DFT results

low-density amorphous InGaZnO4 (4.75 g/cm³), O atom (bonded to 1 Ga and 3 Zn; 3.24 Å from the defect) at interstitial H (charge -1; as a hydroxyl; nearest metals Ga at 2.4 Å, Ga at 2.5 Å, Zn at 2.5 Å, Zn at 3.2 Å and In at 3.4 Å) by LAK on r²SCAN geometries (remark: such values missed their lab check; a learned potential made the glass; metals trap two of the electrons, and in HSE06 such forms are almost never as stable as charge +1; includes a lasting rearrangement of the glass) -> NQCC C_Q for ¹⁷O -1.90 MHz